Computed values

SevenNet-l3i5 (machine-learned potential) gives a neutral Tl vacancy in Tl2HgSiSe4 [I-42m] (32-atom cell, from the pure elements) a defect formation enthalpy ΔHf of 0.66 eV.
GGA-PBEsol gives the neutral S vacancy (VS) (site 2 of 3) in Pb8S5Se3 [P-1, No. 2] (relative to the pure elements, supercell of 32 atoms) a defect formation enthalpy ΔHf of 2.01 eV.
MACE-MPA-0 (machine-learned potential) predicts that a neutral Pt vacancy (site 2 of 2) in Ti2Pt2S3Se5 [Pm] (24-atom cell, from the pure elements) (remark: doubtful: it includes the strain energy of another functional's geometry) has a defect formation enthalpy ΔHf of 3.25 eV.
AM05 predicts that the neutral Al vacancy (VAl) (site 1 of 5) in Al5As2Sb3 [R3m, No. 160] (relative to the pure elements, supercell of 40 atoms) (remark: doubtful: it includes the strain energy of another functional's geometry) has a defect formation enthalpy ΔHf of 2.09 eV.
HSE06+D3(BJ) gives a neutral S-on-Sn antisite (site 2 of 2) in Hf3Sn2S3Se7 [P3m1] (45-atom cell, from the pure elements) (remark: doubtful: it includes the strain energy of another functional's geometry) a defect formation enthalpy ΔHf of 2.84 eV.
OFR2 predicts that a neutral C interstitial in Cr3As [Pm-3n] (32-atom cell, from the pure elements) (remark: doubtful: it includes the strain energy of another functional's geometry) has a defect formation enthalpy ΔHf of 3.86 eV.
HSE gives a neutral As antisite on the Sn site (AsSn) in Cd2Sn2AsSb3 [C2, No. 5] (relative to the pure elements, supercell of 32 atoms) (remark: doubtful: it includes the strain energy of another functional's geometry) a defect formation enthalpy ΔHf of 1.04 eV.
HSE gives a neutral La-on-Zn antisite (14-fold site) in La4PtZn3 [P4/mmm] (32-atom cell, from the pure elements) (remark: doubtful: it includes the strain energy of another functional's geometry) a defect formation enthalpy ΔHf of 1.50 eV.
r2SCAN+SOC gives a neutral Au antisite on the Ag site (AuAg) in intermetallic Au2Ag [Pnma, No. 62] (24-atom cell, Au-rich growth conditions) (remark: doubtful: it includes the strain energy of another functional's geometry) a defect formation enthalpy ΔHf of -0.05 eV.
HSE predicts that a neutral As antisite on the P site (AsP) in In4PAsSb2 [P-4m2, No. 115] (relative to the pure elements, supercell of 32 atoms) (remark: doubtful: it includes the strain energy of another functional's geometry) has a defect formation enthalpy ΔHf of -0.19 eV.
r²SCAN predicts that a neutral S-on-Se antisite (site 5 of 5) in a sheet of TiSn4S5Se5 (30-atom cell, from the pure elements) has a defect formation enthalpy ΔHf of -0.20 eV.
GGA-PBEsol predicts that a neutral Na interstitial in Na2AgSbBr6 [R3] (30-atom cell, from the pure elements) has a defect formation enthalpy ΔHf of -0.62 eV.